First-principles data

1. cubic gallium arsenide, Mg_{Ga}–V_{As} center, +1 charge state, S = 1/2, near-C3v symmetry: PBEsol on HSE06 geometries (remark: this charge is never the stable one; not fully relaxed) total net spin on arsenic atoms 0.25 electrons, total net spin on gallium atoms 0.63 electrons, total net spin on magnesium atoms 0.13 electrons
2. wurtzite GaN (P63mc), As on N's site next to Sc on Ga's site, charge +2, spin 1, about Cs symmetry: r²SCAN on HSE06 geometries total net spin on arsenic atoms 0.69 electrons, total net spin on gallium atoms 0.17 electrons, total net spin on nitrogen atoms 1.14 electrons, total net spin on scandium atoms 0.00 electrons